Calculated properties

When MgCd2Be2Te5 (I-4m2) is calculated with vdW-DF3-opt2, the E_form is -0.42 eV per atom.
We ran r2SCAN on HfZrTi2Ta4Ge4 (Amm2) and found that its E_form is -0.58 eV per atom.
We ran SCAN+rVV10 on Ti2MoAl5 (I4/mmm) (remark: doubtful: it includes the strain energy of another functional's geometry) and found that its E_form is -0.34 eV per atom.
As measured, ZnO (zincite, P63mc) has a formation enthalpy of -348 kJ/mol (298 K). We ran BEEF-vdW on ZnO (R3m) and found that its E_form is -1.49 eV per atom.
We ran LDA on Rb2HgSe2 (I4/mmm) (remark: doubtful: it includes the strain energy of another functional's geometry) and found that its E_form is -0.82 eV per atom.
When Ga5AlSb6 (C222) is calculated with r2SCAN, the E_form is -0.24 eV per atom.
When K2Ag2SeTe (P-6m2) is calculated with SCAN+rVV10, the E_form is -0.74 eV per atom.
We ran SCAN on ScPtBi (F-43m) and found that its E_form is -1.17 eV per atom.